DFT results

Formula, Space group, Method, Remark, net magnetization [μ_B/atom]
Y16MnGa15O48, Pm, r2SCANh, the magnetic order is undecided, 0.05
trigonal KSc2O2N, No. 164, r2SCAN+rVV10, -, 0.00
hexagonal TaNbS4, No. 187, r2SCAN+rVV10, the magnetic order is undecided, 0.25
orthorhombic ScNiSi2, No. 63, r2SCAN+rVV10, -, 0.00
tetragonal In4AlAs5, No. 82, DFT-HSE06, -, 0.00
rhombohedral SrNiO3, No. 166, r2SCAN+U, -, 0.00
monoclinic Gd2MgZrO6, No. 14, DFT-HSE06, the magnetic order is undecided, 0.00
celestine (SrSO4), Pnma, DFT-r2SCAN, -, 0.00